thermal ALD of Pt on Pt(111) from Pt(CH3)3Cp, then NH3, then H2 (doses: 10 Pa for 2 s then 100 Pa for 10 s then 100 Pa for 10 s, with 5 s purges) was studied in a mean-field microkinetic model on r²SCAN+rVV10//rev-vdW-DF2 (worse than guessing on published processes) (remark: this model missed its lab check; the precursor already loosens a ligand as it lands; the model has no sink for the precursor's carbon, so any that stays limits growth; no growth of Pt; that may be false, as this functional puts deposition too far uphill; not yet steady), where its net Pt growth per cycle at 200 °C equals 0.052 atoms/nm².